ferroelectric strontium bismuth niobate, N at the O position (N_O), 8b position, fractional coordinates 0.08, 0.48, 0.2 by DD-RSH-CAM (remark: further charges may be stable) -> transition level ε(3+/2+) measured from the VBM 1.81 eV, transition level ε(3+/2+) measured down from the CBM 2.53 eV, transition level ε(2+/−) measured from the VBM 2.00 eV, transition level ε(2+/−) measured down from the CBM 2.34 eV
BiSrO₂Br (space group Cmcm, no. 63), Sn at the Bi position (Sn_Bi) by r2SCAN with HSE06 band edges -> transition level ε(+/0) measured from the VBM 1.49 eV, transition level ε(+/0) measured down from the CBM 2.77 eV, transition level ε(0/−) measured from the VBM 2.09 eV, transition level ε(0/−) measured down from the CBM 2.16 eV
GaBa₂GeN (space group P2₁/m, no. 11), N monovacancy (V_N) by HSE06 (remark: further charges may be stable) -> transition level ε(+/0) measured from the VBM 0.38 eV, transition level ε(+/0) measured down from the CBM 0.00 eV
Ga₂Ca₅As₆ (space group Pbam, no. 55), Se at the As position (Se_As), 4h site at (0.16, 0.1, 0.5) by DD-RSH-CAM (remark: further charges may be stable) -> transition level ε(+/−) measured from the VBM 0.66 eV, transition level ε(+/−) measured down from the CBM 0.09 eV
Sr₃Ge₂B₆O₁₆ (space group P1̄, no. 2), F at the O position (F_O), 2i site at (0.19, 0.32, 0.99) by r2SCAN with HSE06 band edges -> transition level ε(+/−) measured from the VBM 4.68 eV, transition level ε(+/−) measured down from the CBM 1.92 eV
InMg₂AgSe₄ (space group Cm, no. 8), Al at the Mg position (Al_Mg), Wyckoff position 2a (0.74, 0, 0.09) by r2SCAN+rVV10 with HSE06 band edges -> transition level ε(+/0) measured from the VBM 1.13 eV, transition level ε(+/0) measured down from the CBM 0.03 eV
hafnium tetraiodide (space group C2/c, no. 15), I monovacancy (V_I), crystallographic site 8f, atomic coordinates (0.05, 0.37, 0.12) by HSE06 -> transition level ε(+/0) measured from the VBM 1.91 eV, transition level ε(+/0) measured down from the CBM 0.96 eV, transition level ε(0/−) measured from the VBM 2.62 eV, transition level ε(0/−) measured down from the CBM 0.24 eV
cubic scandium oxide, Ta in an interstitial position (Taᵢ) by r2SCAN with HSE06 band edges -> transition level ε(5+/4+) measured from the VBM 2.54 eV, transition level ε(5+/4+) measured down from the CBM 3.16 eV, transition level ε(4+/3+) measured from the VBM 3.19 eV, transition level ε(4+/3+) measured down from the CBM 2.50 eV, transition level ε(3+/2+) measured from the VBM 3.36 eV, transition level ε(3+/2+) measured down from the CBM 2.34 eV